Simulation summary

With r²SCAN, we obtain for YZr2N3 [P-3m1, no. 164] a colour parameter L* of 91, an a* (CIELAB colour) of -14, a colour coordinate b* of 66 and a chroma (C*_ab) of 67.
Calculations on C13H9ClN2O4 [P-1, no. 2] with r2SCAN+rVV10 yield a cell volume per atom of 9.8 A^3/atom.
With r²SCAN, we obtain for Gd2Fe12P7 [Pm, no. 6] a shear modulus G of 75.2 GPa, a Young's modulus (Y) of 187 GPa, a Poisson's coefficient ν of 0.25, a D_calc of 7.32 g/cm^3, a B of 122 GPa and an A^U of 0.28.
Calculations on LiPbMnO4 [Imma] with r2SCAN+U yield a b-axis electron effective mass of 0.35 mₑ, an electron mass parallel to the a-axis of 0.41 mₑ and an electron effective mass along the c axis of 0.52 mₑ.
With r2SCAN+U, we obtain for Mn5V(PO4)6 [P1, no. 1] an average Bader charge of Mn of 1.88 e, an average Bader charge of V of 2.33 e, an average Bader charge of P of 3.90 e and an average Bader charge of O of -1.46 e.
Calculations on CaRh2Ga3 [P6/mmm, no. 191] with r²SCAN yield a real permittivity ε′ at 633 nm of -7.3 and an imaginary dielectric function ε_2(633 nm) of 13.
With r²SCAN, we obtain for the 119Sn Mössbauer effect in BaCa2Zn2Sn2 [R-3m, no. 166] a Sn isomer shift δ (vs. CaSnO3 or SnO2) of 1.92 mm/s, a Sn quadrupole splitting of 1.02 mm/s, a principal EFG component V_zz at the Sn site of -12.3 ×10²¹ V/m² and a Sn-site field-gradient asymmetry parameter of 0.00.
With r2SCAN+rVV10 shifted to the HSE06 gap, we obtain for Cs3PrAc2Te6 [C2/m, no. 12] (remark: 4f levels left out) a calculated optical absorption onset relative to E_g of 0.43 eV, a direct-transition absorption onset at α = 10 × 10⁴ cm⁻¹ of 2.87 eV, an optical absorption coefficient for vertical transitions at a wavelength of 589 nm of 0.00 per μm and a photovoltaic efficiency limit of a 0.5 μm film from direct optical transitions of 6.7 %.
Calculations on TiGeSe4 [Cmc21, no. 36] with r2SCAN+rVV10 shifted to the HSE06 gap yield an index of refraction for a-polarized light (589 nm) of 3.62, a RI at 589 nm (along b) of 3.43 and a RI at 589 nm (along c) of 3.77.
Calculations on ScPuSe2 [R-3m, no. 166] with HSE06 yield a calculated bandgap of 0.00 eV.
With r²SCAN, we obtain for LiAcAgGe2 [I-4m2, no. 119] an unscreened plasma frequency of 4.00 eV, an rms band velocity at the Fermi level of 7.02 ×10⁵ m/s, a ρλ of 22.5 ×10⁻¹⁶ Ω m², a lowest Drude plasma frequency of 3.76 eV, a max. plasma freq. of 4.12 eV and a ρλ product along the best axis of 21.4 ×10⁻¹⁶ Ω m².
Calculations on MgInGa2 [Cmcm] with r²SCAN yield a n(In 5s) per atom summed over filled states of 1.2, an indium 5s band centre (filled states only, Fermi level at zero) of -4.75 eV, a n(In 5p) per atom summed over filled states of 1.8, an indium 5p band centre (filled states only, Fermi level at zero) of -4.08 eV, a n(Ga 4s) per atom summed over filled states of 1.3 and a gallium 4s band centre (filled states only, Fermi level at zero) of -5.93 eV.
Calculations on SrCaMnS3 [Pnma] with r2SCAN shifted to the HSE06 gap yield a long-wavelength limit of the optical refractive index n_∞ of 2.25, an ion-clamped dielectric constant of 5.06, a real part of the complex refractive index at 589 nm of 2.36, a long-wavelength refractive-index anisotropy of 0.032, a double refraction for 589 nm light of 0.045 and an Abbe number V_d of 15.
Calculations on WNi9Al2 [P4/mmm, no. 123] with r²SCAN yield an ε_2^inter(3 eV) of 18 and an ε_2^inter(5 eV) of 6.8.
With r²SCAN, we obtain for MoFeP [Pnma, no. 62] a principal EFG component V_zz at the P site of 0.45 ×10²¹ V/m² and a P-site field-gradient asymmetry parameter of 1.
Calculations on SrPbBi2TiNb2O12 [I4mm, no. 107] with r²SCAN yield a formation energy relative to the convex hull of 25 meV per atom, an E_coh of 5.68 eV/atom, a D_calc of 7.60 g/cm^3 and a heat of formation with spin-orbit effects included of -2.414 eV/atom.